{"compound": "zirconium disulphide", "space_group": "R3̄m", "system": "nanosheet, 3 layers", "method": "HSE06+D3", "energy of cleavage [J/m^2]": 0.24}
{"compound": "Hf3 Se1 Te7 Zr1", "space_group": "Cm", "system": "nanosheet, 1 layer", "method": "rVV10", "energy of cleavage [J/m^2]": 0.41}
{"compound": "Pt1 S2 Se2 Ta1", "space_group": "Cm", "system": "nanosheet, 2 layers", "method": "rVV10", "energy of cleavage [J/m^2]": 0.50}
{"compound": "zinc telluride", "space_group": "R3̄m", "system": "nanosheet, 2 layers", "method": "HSE06+D3", "energy of cleavage [J/m^2]": 0.22}
{"compound": "Sb1 Sc1 Se2 Te1", "space_group": "Cm", "system": "nanosheet, 1 layer", "method": "HSE06+D3", "energy of cleavage [J/m^2]": 0.26}
{"compound": "Ca₂PbBr₆ (calcium lead bromide)", "space_group": "C2/m", "system": "nanosheet, 1 layer", "method": "HSE06+D3", "energy of cleavage [J/m^2]": 0.12}
{"compound": "Ca₂HgBr₆ (calcium mercury bromide)", "space_group": "C2/m", "system": "nanosheet, 3 layers", "method": "rVV10", "energy of cleavage [J/m^2]": 0.25}
{"compound": "HfZrS2Se2", "space_group": "Cm", "system": "sheet, 3 layers", "method": "rVV10", "energy of cleavage [J/m^2]": 0.41}